Calculated properties

crystal  space group  system  method  lattice strain perpendicular to the (0001) planes [%]
EuOH  R-3m  (0001) plane strained biaxially by -4.5%  DFT (PBEsol)  3.373
Ti2ZrS4Se2  P3m1  (0001) plane strained biaxially by +0.5%  r2SCAN+D3(BJ)  -0.248
BaTiP2S8  P-3  +3% biaxial strain in the (0001) plane  DFT (r2SCAN)  -1.831
Ni3InSn2  P6/mmm  (0001) plane strained biaxially by -3%  DFT (r2SCAN)  1.726
AuZn5  P-62m  (0001) plane strained biaxially by -1%  DFT (r2SCAN)  0.928
In2Al4P3As3  P3m1  (0001) plane strained biaxially by +1%  hybrid DFT (HSE06)  -0.516
ordered In0.5Ga0.5P0.5Sb0.5  P3m1  (0001) plane strained biaxially by -1%  DFT (r2SCAN)  0.452
ordered AlP0.5As0.5  P3m1  (0001) plane strained biaxially by -1.2%  DFT (r2SCAN)  0.551